Computed values

compound, symmetry, method, remark, formation energy per atom [eV/atom]
monoclinic As2Br2SeTe, Cm, LDA, doubtful: it includes the strain energy of another functional's geometry, -0.3
hexagonal AlMo2N, P63/mmc, r²SCAN, doubtful: it includes the strain energy of another functional's geometry, -0.3
CsCrSb2S7, C2, r2SCAN+rVV10, doubtful: it includes the strain energy of another functional's geometry, -0.6
triclinic C12H4F4Cl2Se2, P-1, LDA, doubtful: it includes the strain energy of another functional's geometry, -0.3
tetragonal CuOSSn, P4/nmm, r2SCAN+rVV10, -, -0.6
triclinic C26H26Br2N2O3, P-1, LDA, doubtful: it includes the strain energy of another functional's geometry, -0.1
monoclinic HfS4Se2Sn2, C2/m, PET-MAD-S 1.6+D3(BJ) (machine-learned potential), -, -0.9
RbAlPH, P63mc, RPA@r2SCAN, -, -0.6
trigonal S6Sn5Te4, P3m1, LDA, doubtful: it includes the strain energy of another functional's geometry, -0.3
triclinic C2H7ClN4O4Te, P-1, rVV10, -, -0.2
orthorhombic LaS2Tl, Imma, MACE-MPA-0 (machine-learned potential), -, -1.4
hexagonal Ga3Pd2U, P6/mmm, PBEsol+D3(BJ), not the ground state; doubtful: it includes the strain energy of another functional's geometry, -0.4
Zr6AgSn, Pm-3, GGA-PBEsol, -, -0.3
CaHgGe, P63/mmc, r²SCAN, -, -0.5
hexagonal LaRhZn, P-62m, HSE, doubtful: it includes the strain energy of another functional's geometry, -0.8
trigonal Ag2As2BaMgO8, P-3, HSE, -, -1.7